Within optB88-vdW, tetragonal SnCdAu₂O₄ (P4mm) is found to have a theoretical energy gap of 0.00 eV.
trigonal GaInCu₂O₄ (P3̄m1) was studied in revPBE, where its theoretical energy gap equals 0.27 eV.